Simulation summary

* 2H-aluminium nitride, complex of O at the N position and a missing Al atom (ON–VAl), charge 0, spin 1, about Cs symmetry, nucleus: Al with 4 N at 1.83 to 1.92 Å, 4.54 Å from the atom with the most spin: DD-PBE0 on HSE06 geometries e²qQ/h of ²⁷Al -6.09 MHz, spin-up minus spin-down electron count in the atom's Voronoi cell 0.002 electrons
* sapphire (aluminum(III) oxide), complex of a missing Al atom and an interstitial H atom (V<sub>Al</sub>–H<sub>i</sub>), charge 0, spin 1, about C1 symmetry, nucleus: Al with 6 O at 1.83 to 1.96 Å, 1.87 Å from the atom with the most spin: DD-PBE0 on HSE06 geometries (remark: the ground state is unsure) e²qQ/h of ²⁷Al -2.13 MHz, spin-up minus spin-down electron count in the atom's Voronoi cell -0.007 electrons